Simulation summary

crystal, space group, theory, lowest optical-branch frequency at the BZ center (negative for an imaginary mode) [1/cm]
intermetallic LiYPdSn, F-43m, BEEF-vdW, 107.5